Computed values

Formula  Symmetry  Case  Functional  Lattice thermal conductivity within one 100 nm grain (a) [W/(m K)]  Lattice thermal conductivity within one 100 nm grain (b) [W/(m K)]  Lattice thermal conductivity within one 100 nm grain (c) [W/(m K)]
Sn2Se3S  Pm  at 600 K  r2SCAN+rVV10  0.41  3.5  3.3
monoclinic Se2S  C2  at T = 600 K  r2SCAN+rVV10  0.42  0.35  1.7
monoclinic Pb2Ge(SeO3)4  P2_1/c  at T = 300 K  r²SCAN  1.2  0.97  1.3
rhombohedral MnTi(BO3)2  R-3  at T = 600 K  r2SCAN+U  4.6  4.6  2.8